{"compound": "ordered AlP0.5As0.5", "space_group": "R3m", "method": "PBE", "formation enthalpy [eV atom⁻¹]": -0.55}
{"compound": "MoNi3", "space_group": "Pmmn", "system": "(100) surface, 6.2 Å film", "method": "LDA", "mean nearest-neighbor separation [Å]": 2.436, "geometric slab thickness excluding atomic radii [Å]": 4.085, "minimum interatomic distance [Å]": 2.418}
{"compound": "FeNi2O4", "space_group": "Fd-3m", "method": "PBEsol", "remark": "doubtful", "lattice parameter along the a axis [Å]": 8.010, "mass per unit volume [g/cc]": 6.131, "mean nearest-neighbor separation [Å]": 1.848, "mean Ni–neighbor distance (6 nearest neighbors) [Å]": 1.965}
{"compound": "TeZn", "space_group": "P6_3mc", "system": "(10-10) face, film thickness 5.0 Å", "method": "PBEsol", "mean nearest-neighbor separation [Å]": 2.489, "geometric slab thickness excluding atomic radii [Å]": 4.324, "minimum interatomic distance [Å]": 2.380}
{"compound": "AlGeKO4", "space_group": "P6_3", "method": "MACE-MPA-0 (machine-learned potential)", "C11 [GPa]": 89.53, "C12 [GPa]": 28.19, "C13 [GPa]": 25.81, "C33 [GPa]": 159.8, "C44 [GPa]": -391.7, "highest Γ-point phonon frequency of the simulation cell [cm^-1]": 967.6}
{"compound": "Cr3Ga2Nb3", "space_group": "R32", "method": "vdW-DF", "remark": "doubtful: it includes the strain energy of another functional's geometry", "formation enthalpy [eV atom⁻¹]": 0.09}
{"compound": "ordered InP0.5Sb0.5", "space_group": "R3m", "method": "PBE+D3(BJ)", "remark": "doubtful: it includes the strain energy of another functional's geometry", "formation enthalpy [eV atom⁻¹]": -0.09}
{"compound": "ZrTa3C4", "space_group": "P21/m", "system": "(010) surface, 8.0 Å film", "method": "r2SCAN", "surface energy [J/m2]": 3.48}
{"compound": "3R-MoS2", "space_group": "R3m", "system": "nanosheet, 4-layer", "method": "PBE+D3(BJ)", "cleavage energy [J/m2]": 0.55}
{"compound": "SiTi", "space_group": "Cmmm", "system": "(010) face, film thickness 8.4 Å", "method": "PW91", "remark": "doubtful: it includes the strain energy of another functional's geometry", "surface energy [J/m2]": 1.13}
{"compound": "wurtzite GaN", "space_group": "P63mc", "system": "B substituting for Ga, 1 in 18", "method": "LDA", "remark": "doubtful: it includes the strain energy of another functional's geometry", "substitutional energy [eV]": 0.11}
{"compound": "Hf2Pt2SeS3Te4", "system": "sheet", "method": "HSEsol", "remark": "doubtful: the step to a band edge, which was taken from another method's bands, may not hold here", "CBM depth below vacuum [eV]": 4.45}
{"compound": "BrCdI", "space_group": "P3m1", "system": "nanosheet, 4-layer", "method": "r2SCAN+rVV10", "remark": "doubtful", "CBM depth below vacuum [eV]": 4.72}
{"compound": "ordered Cs0.5K0.5F", "space_group": "P4/mmm", "system": "(110) face, film thickness 5.8 Å", "method": "RPBE", "remark": "doubtful: it includes the strain energy of another functional's geometry", "surface energy [J/m2]": 0.04}
{"compound": "ordered W0.5Mo0.5O3", "space_group": "Pmn2_1", "system": "nanosheet, 1-layer", "method": "LDA", "remark": "doubtful: it includes the strain energy of another functional's geometry", "formation enthalpy [eV atom⁻¹]": -2.26}
{"compound": "Hf3Mg3Tl2", "space_group": "Amm2", "system": "neutral V_Tl center (site 1 of 2), supercell of 32 atoms", "method": "LDA", "average outward relaxation of the first-neighbor shell around the defect [Å]": -0.032, "max. displacement of host atoms [Å]": 0.240}
{"compound": "MnFeRh2", "space_group": "Fm-3m", "method": "PET-OMat-S (machine-learned potential)", "cell volume per atom [A^3/atom]": 13.9}
{"compound": "Pb6S5Se", "space_group": "P2/m", "system": "(110) face, film thickness 11.1 Å", "method": "BLYP", "CBM depth below vacuum [eV]": 3.59}
{"compound": "AlAs4Ga4Sb", "space_group": "Imm2", "method": "PBE", "modulus of rigidity (Hill average) [GPa]": 37.28, "isotropic Young's modulus in the Voigt–Reuss–Hill (VRH) scheme [GPa]": 92.12}
{"compound": "NbSiC2", "space_group": "R3m", "system": "(11-20) surface, 8.0 Å film", "method": "PBE", "surface energy [J/m2]": 1.69}
{"compound": "BrIO6Rb2", "space_group": "R3m", "method": "PBEsol", "static k value": 7.5}
{"compound": "CTiZr", "space_group": "R3m", "system": "(11-20) face, film thickness 8.0 Å", "method": "PW91", "work function Φ [eV]": 2.42}
{"compound": "GaSc3O6", "space_group": "R-3", "system": "neutral Sc vacancy (site 1 of 2), 40-atom cell", "method": "PBE", "theoretical largest gap near EF [eV]": 4.007, "theoretical energy separation between the highest filled and lowest empty states [eV]": 0.000}
{"compound": "wurtzite InN", "space_group": "P63mc", "system": "(11-20) surface, 3.5 Å film", "method": "MACE-MPA-0+D3(BJ) (machine-learned potential)", "surface energy [J/m2]": 1.31}